Computed values

Within HSE06+D3(BJ), SnSeTe (P1) (on the lattice of GeSeTe) is found to have a calculated band gap of 0.7 eV.
K2Ag2TiS4 (C2, no. 5) was studied in OFR2, where its near-Fermi-level density of states (DOS, window half-width ≈ 0.4 eV) equals 0.193 states/eV per atom, its near-E_F spin polarization equals 32.69 % and its largest single-site spin moment (m_max) equals 0.201 μB.
Hf2GaC (R3m) (at 4 GPa) was studied in SCAN+rVV10 (remark: doubtful: the average over energy may be far from the value at the Fermi level itself, and can even change the other way), where its near-Fermi-level density of states (DOS, window half-width ≈ 0.2 eV) equals 0.247 states/eV per atom.
C6Al2Cl10N2S4 (P-1) (at 4.5 GPa) was studied in HSE06+D3, where its longest Cl bond length in the first coordination shell equals 2.162 Å and its relative change in volume ΔV/V_0 equals -21.05 %.
beta-acetonitrile (C2H3N) (Cmc21) (at 6 GPa) was studied in DD-PBE0, where its calculated E_g (direct) equals 9.377 eV.
Within PBEsol, AlVNb2O8 (Cm) (spins alternating (110) planes) is found to have a cell volume per atom of 12 Å^3/atom.
Pt3HgIn2 (P4/mmm, no. 123) was studied in PET-MAD-S 1.6 (machine-learned potential) (remark: doubtful: the cell is unstable against strain in DFT), where its elastic modulus C11 equals 139.4 GPa, its elastic modulus C12 equals 141.2 GPa, its elastic modulus C13 equals 125.5 GPa, its elastic modulus C33 equals 157.6 GPa and its elastic modulus C44 equals 40.20 GPa.
Within PBEsol, ZnGa3 (P4/mmm, no. 123) is found to have a calculated band gap of 0.0 eV.